Computed values

When CaCeHg2 intermetallic (Fm-3m, No. 225) is calculated with DFT (r2SCAN), the heat of formation is -0.55 eV/atom.
When TmPt2Si2 (thulium platinum silicide) (I4/mmm, No. 139) is calculated with DFT (r2SCAN), the heat of formation is -1.07 eV/atom.
When CsAg2TaSe4 (Ama2) is calculated with r²SCAN+rVV10, the heat of formation is -0.80 eV/atom.
When full-Heusler Fe2VAl is calculated with DFT (r2SCAN), the heat of formation is -0.26 eV/atom.
When Na2Mg(CO3)2 (R-3m, No. 166) is calculated with DFT (r2SCAN), the heat of formation is -2.02 eV/atom.
We ran DFT (r2SCAN) on Tl3AlF6 (thallium hexafluoroaluminate) (Fm-3m, No. 225) and found that its heat of formation is -2.71 eV/atom.
We ran HSE06+D3 on ThRhSb (thorium rhodium antimonide) (F-43m, No. 216) and found that its heat of formation is -1.34 eV/atom.
When RbLuO2 (rubidium lutetium oxide) (R-3m, No. 166) is calculated with hybrid DFT (HSE06), the heat of formation is -2.74 eV/atom.